According to PBE, Ni at the Cu position (Ni_Cu) in θ-Al₂Cu (1 of 8 replaced) (remark: doubtful: it includes the strain energy of another functional's geometry) has a substitution energy of -0.90 eV.
According to AM05, the SnSi₂Ge₃ (0 1 0) surface (No. 44) (6.1 Å thick hydrogen-passivated film) has an ionization potential of 4.14 eV.
At the PET-MAD-S 1.6 (machine-learned potential) level, Sn2SeS3 (P1) shows an enthalpy of mixing ΔH_mix from the I4̄2d end members SnS₂ and SnSe₂ of 1.106 meV atom⁻¹.
According to r2SCAN, ordered Sc₀.₂₅In₀.₇₅N (No. 221) has a Debye temperature from elastic constants of 559.7 K.